First-principles data

Compound & Symmetry & Case & Theory & Remark & Result \\
\hline
Nb-Mo-Ru compound Nb$_3$MoRu & #63 & - & optPBE-vdW & doubtful: it includes the strain energy of another functional's geometry & ΔE$_f$ -0.22 eV per atom \\
AgCrTiS4 & P2 & In substituting for Ti (site 2 of 2), 1 in 4 & r2SCAN meta-GGA & doubtful: the moment doesn't fit the electron count, so bands are partly filled on this k-mesh & computed largest energy gap near the Fermi level 0.584 eV; computed occupied-unoccupied gap 0.000 eV \\
Ge4P7N & R3 & - & WC & - & D(E) averaged from about 0.4 eV below to about 0.4 eV above E$_F$ 0.274 states/eV per atom \\
Fe5Ge & P-3m1 & - & vdW-DF-cx & - & net magnetization 1.65 μB per atom \\
Ca-Mg-Zn compound CaMg$_3$Zn & #11 & (010) surface, 8.5 Å thick film & HSE06 hybrid DFT & - & work function 3.36 eV \\
Y5RuCu4 & - & (110) film, about 7 Å thick, with Ag for the outermost Cu & DFT (PBEsol) & - & average nearest-neighbour interatomic distance 2.908 Å; z$_{max}$ − z$_{min}$ of the atomic positions 5.027 Å; distance from a substituted site to the nearest host atom in the film 2.936 Å \\
Mg-Ag-Sn compound Mg$_4$Ag$_3$Sn & #166 & neutral Ag-on-Mg antisite (next to 7 Ag, 6 Mg and 1 Sn), 32-site supercell, all Δμ = 0 relative to the elemental phases & optB88-vdW & doubtful: it includes the strain energy of another functional's geometry & E$_f$ 0.41 eV \\
TiMo3 & P21/m & - & DFT (PBEsol) & - & mean atomic volume 15.3 A^3/atom \\